{"compound": "Ge3 Pd2 Si1 Ti4", "space_group": "Amm2, no. 38", "method": "r²SCAN", "E_f [eV/atom]": -0.7}
{"compound": "cobalt arsenic sulfide (CoAsS)", "space_group": "P213, no. 198", "method": "revTPSS", "remark": "doubtful: it includes the strain energy of another functional's geometry", "E_f [eV/atom]": -0.5}
{"compound": "Co1 Cr1 Pt2", "space_group": "I4/mmm, no. 139", "method": "DFT-LDA", "remark": "not the ground state; doubtful: it includes the strain energy of another functional's geometry", "E_f [eV/atom]": 0.0}
{"compound": "Ga7 N4 P3", "space_group": "R3m, no. 160", "method": "BEEF-vdW", "E_f [eV/atom]": -0.2}
{"compound": "HfTa5Ir10", "space_group": "P2/m", "method": "DFT-LDA", "remark": "doubtful: it includes the strain energy of another functional's geometry", "E_f [eV/atom]": -0.6}
{"compound": "Al1 Cr4 Nb5", "space_group": "P4/mmm, no. 123", "method": "GGA-PBEsol", "E_f [eV/atom]": 0.0}
{"compound": "Ag1 B1 Se2", "space_group": "I-42d, no. 122", "method": "HSE", "E_f [eV/atom]": -0.2}
{"compound": "Ag4 Cu2 Fr2 S3 Te1", "space_group": "Cm, no. 8", "method": "HSE", "E_f [eV/atom]": -0.5}
{"compound": "Al1 In1 Sc1", "space_group": "P-6m2, no. 187", "method": "GGA-PBEsol", "E_f [eV/atom]": -0.4}
{"compound": "W4PtCuAl10", "space_group": "I4/mmm", "method": "HSE", "E_f [eV/atom]": -0.2}
{"compound": "Ag1 In1 Mg2 Se4", "space_group": "Cm, no. 8", "method": "PET-OMAD-S (machine-learned potential)", "E_f [eV/atom]": -0.8}
{"compound": "Co4 Ge2 La3 Sc1 Si2", "space_group": "I4mm, no. 107", "method": "MACE-MPA-0 (machine-learned potential)", "remark": "doubtful: it relaxed to a cell whose proportions differ from the given one's by over 8%", "E_f [eV/atom]": -0.6}
{"compound": "Al3 Au3 La1", "space_group": "Pmmn, no. 59", "method": "HSE", "remark": "doubtful: it includes the strain energy of another functional's geometry", "E_f [eV/atom]": -0.7}
{"compound": "Ta4Cr3WN4", "space_group": "I4mm", "method": "GGA-PBEsol", "E_f [eV/atom]": -0.9}
{"compound": "Ba1 Br1 Cl1 H1", "space_group": "Pm, no. 6", "method": "r²SCAN", "E_f [eV/atom]": -2.1}
{"compound": "Ca1 O4", "space_group": "P2/m, no. 10", "method": "SevenNet-0 (machine-learned potential)", "remark": "doubtful: it relaxed to a cell whose proportions differ from the given one's by over 8%", "E_f [eV/atom]": -1.1}